trirutile MgTa2O6, Mg vacancy (V(Mg))
functional: the study of a defect (r2SCAN, against HSE06's band edges)
defect formation energy (DFE) with E_F at the center of the band gap, under defect-favoring growth conditions: 1.12 eV

pre-perovskite PbTiO3 in I4/m, Ti-site Y (Y(Ti))
functional: the study of a defect (r2SCAN, against HSE06's band edges, with one trapped carrier's self-interaction removed)
defect formation energy (DFE) with E_F at the center of the band gap, under defect-favoring growth conditions: 0.94 eV

α-Mg2GeO4, Ge-site Ga (Ga(Ge))
functional: the study of a defect (r2SCAN, against HSE06's band edges, with one trapped carrier's self-interaction removed)
defect formation energy (DFE) with E_F at the center of the band gap, under defect-favoring growth conditions: 1.12 eV

Nd4Cu2O7 in C2/m, Cu vacancy (V(Cu))
functional: the study of a defect (r2SCAN, against HSE06's band edges, with one trapped carrier's self-interaction removed)
defect formation energy (DFE) with E_F at the center of the band gap, under defect-favoring growth conditions: -0.76 eV

AgZn3InS5 in P1, interstitial Mg
functional: the study of a defect (r2SCAN, against HSE06's band edges)
defect formation energy (DFE) with E_F at the center of the band gap, under defect-favoring growth conditions: 2.20 eV
interstitial formation energy at mid-gap (elemental reference): -0.51 eV

LiNbO3-type ZnSnO3 in R3c, F interstitial defect (F(i))
functional: the study of a defect (r2SCAN, against HSE06's band edges)
defect formation energy (DFE) with E_F at the center of the band gap, under defect-favoring growth conditions: 3.12 eV
mid-gap formation enthalpy ΔH_f of the F interstitial (Δμ_F = 0 relative to the element): 0.32 eV

BaTiO3 in Amm2, O vacancy
functional: the study of a defect (r2SCAN, against HSE06's band edges, with one trapped carrier's self-interaction removed)
defect formation energy (DFE) with E_F at the center of the band gap, under defect-favoring growth conditions: -2.63 eV

β-SiC, Si-site Mn (Mn(Si))
functional: the study of a defect (r2SCAN, against HSE06's band edges)
defect formation energy (DFE) with E_F at the center of the band gap, under defect-favoring growth conditions: 2.09 eV

HfO2 in Pca21, Ag interstitial defect (Ag(i))
functional: the study of a defect (r2SCAN, against HSE06's band edges)
defect formation energy (DFE) with E_F at the center of the band gap, under defect-favoring growth conditions: 6.10 eV
interstitial formation energy at mid-gap (elemental reference): 6.10 eV

LaAl3O6 in C2/c, interstitial O (O(i))
functional: the study of a defect (r2SCAN, against HSE06's band edges)
defect formation energy (DFE) with E_F at the center of the band gap, under defect-favoring growth conditions: 0.81 eV
interstitial formation energy at mid-gap (elemental reference): -0.29 eV

Sr2Hf3O8 in C2/m, Li interstitial defect (Li(i))
functional: the study of a defect (r2SCAN, against HSE06's band edges, with one trapped carrier's self-interaction removed)
defect formation energy (DFE) with E_F at the center of the band gap, under defect-favoring growth conditions: -1.04 eV
interstitial formation energy at mid-gap (elemental reference): -1.53 eV

minium (Pb3O4), C interstitial defect (C(i))
functional: the study of a defect (r2SCAN, against HSE06's band edges)
defect formation energy (DFE) with E_F at the center of the band gap, under defect-favoring growth conditions: 3.51 eV
interstitial formation energy at mid-gap (elemental reference): -0.24 eV

CaSiP2 in P41212, Si-site Fe (Fe(Si))
functional: the study of a defect (r2SCAN, against HSE06's band edges)
defect formation energy (DFE) with E_F at the center of the band gap, under defect-favoring growth conditions: 2.36 eV

K3NaSn3Se8 in P4/nbm, Se-site As (As(Se))
functional: the study of a defect (r2SCAN+rVV10, against HSE06's band edges)
defect formation energy (DFE) with E_F at the center of the band gap, under defect-favoring growth conditions: 1.15 eV

RbGaO2 in Pbca, Ga-site Zn (Zn(Ga))
functional: the study of a defect (r2SCAN, against HSE06's band edges, with one trapped carrier's self-interaction removed)
defect formation energy (DFE) with E_F at the center of the band gap, under defect-favoring growth conditions: 0.44 eV

AlS in R3m, interstitial H
functional: the study of a defect (r2SCAN+rVV10, against HSE06's band edges)
defect formation energy (DFE) with E_F at the center of the band gap, under defect-favoring growth conditions: 0.71 eV

monoclinic Cu2SiS3, Si-site B (B(Si))
functional: the study of a defect (r2SCAN, against HSE06's band edges)
defect formation energy (DFE) with E_F at the center of the band gap, under defect-favoring growth conditions: 0.44 eV

orthorhombic PbZrO3, Pb-site Zn (Zn(Pb))
functional: the study of a defect (r2SCAN, against HSE06's band edges, with one trapped carrier's self-interaction removed)
defect formation energy (DFE) with E_F at the center of the band gap, under defect-favoring growth conditions: 1.29 eV

Cu2InAlTe4 in I-4, Cu-site Ti (Ti(Cu))
functional: the study of a defect (r2SCAN+rVV10, against HSE06's band edges)
defect formation energy (DFE) with E_F at the center of the band gap, under defect-favoring growth conditions: 1.80 eV

Cd3BeO4 in Pmn21, Tl on Cd's site
functional: the study of a defect (r2SCAN, against HSE06's band edges)
defect formation energy (DFE) with E_F at the center of the band gap, under defect-favoring growth conditions: -0.73 eV
E_form (lowest-energy defect site, midgap E_F, growth conditions favouring the defect): -0.73 eV

Cd3ZnTe4 in I-42m, Co interstitial defect (Co(i))
functional: the study of a defect (r2SCAN, against HSE06's band edges)
defect formation energy (DFE) with E_F at the center of the band gap, under defect-favoring growth conditions: 1.80 eV
interstitial formation energy at mid-gap (elemental reference): 1.80 eV

MgZn7O8 in Cm, O vacancy (V(O))
functional: the study of a defect (r2SCAN, against HSE06's band edges)
defect formation energy (DFE) with E_F at the center of the band gap, under defect-favoring growth conditions: 0.39 eV

Cu2GaAlS4 in I-4, H interstitial defect (H(i))
functional: the study of a defect (r2SCAN, against HSE06's band edges)
defect formation energy (DFE) with E_F at the center of the band gap, under defect-favoring growth conditions: 2.19 eV

Y3ScO6 in R-3, Y antisite on the Sc site (Y(Sc))
functional: the study of a defect (r2SCAN, against HSE06's band edges, with one trapped carrier's self-interaction removed)
defect formation energy (DFE) with E_F at the center of the band gap, under defect-favoring growth conditions: 0.05 eV
E_form (lowest-energy defect site, midgap E_F, growth conditions favouring the defect): 0.05 eV

In2SbAs in P-4m2, In-site Cr (Cr(In))
functional: the study of a defect (r2SCAN+rVV10, against HSE06's band edges)
defect formation energy (DFE) with E_F at the center of the band gap, under defect-favoring growth conditions: 1.21 eV

Ga2SiS in I-42d, Si antisite on the S site (Si(S))
functional: the study of a defect (r2SCAN, against HSE06's band edges)
defect formation energy (DFE) with E_F at the center of the band gap, under defect-favoring growth conditions: 0.98 eV

MgZn2Se3 in Cc, Zn-site In (In(Zn))
functional: the study of a defect (r2SCAN, against HSE06's band edges, with one trapped carrier's self-interaction removed)
defect formation energy (DFE) with E_F at the center of the band gap, under defect-favoring growth conditions: -0.01 eV

Bi2Si2O7 in C2/m, S interstitial defect (S(i))
functional: the study of a defect (r2SCAN, against HSE06's band edges)
defect formation energy (DFE) with E_F at the center of the band gap, under defect-favoring growth conditions: 1.80 eV
interstitial formation energy at mid-gap (elemental reference): 1.50 eV

ZnInAsSe in R3m, Cu interstitial defect (Cu(i))
functional: the study of a defect (r2SCAN+rVV10, against HSE06's band edges)
defect formation energy (DFE) with E_F at the center of the band gap, under defect-favoring growth conditions: 1.14 eV
interstitial formation energy at mid-gap (elemental reference): 1.14 eV

CdIn4Sb4Se in R3m, P interstitial defect (P(i))
functional: the study of a defect (r2SCAN+rVV10, against HSE06's band edges)
defect formation energy (DFE) with E_F at the center of the band gap, under defect-favoring growth conditions: 2.10 eV
interstitial formation energy at mid-gap (elemental reference): 1.80 eV

Zr2ON2 in C2/m, Pd interstitial defect (Pd(i))
functional: the study of a defect (r2SCAN, against HSE06's band edges)
defect formation energy (DFE) with E_F at the center of the band gap, under defect-favoring growth conditions: 2.80 eV
interstitial formation energy at mid-gap (elemental reference): 2.69 eV

RbNa2Bi in Pmmn, Al interstitial defect (Al(i))
functional: the study of a defect (r2SCAN+rVV10, against HSE06's band edges)
defect formation energy (DFE) with E_F at the center of the band gap, under defect-favoring growth conditions: 1.01 eV
interstitial formation energy at mid-gap (elemental reference): 1.01 eV